First-principles data

At the HSE06-D3(BJ)//r²SCAN+rVV10 level, tetraisopropoxohafnium adsorbed on a full inhibitor layer of bis(dimethylamino)dimethylsilane (bound by SiMe2(NMe2)2 + H* → SiC4H12N* + C2H7N; 1.7 per nm²), less one molecule per cell, on amorphous HfO2 with 6.7 OH/nm² (surface cell area 1.19 nm²) (remark: not checked against measurements; crowded by its periodic images; includes a rearrangement of the surface; one patch of a glass that a learned potential made) shows a molecular adsorption energy (negative if bound) of -1.98 eV.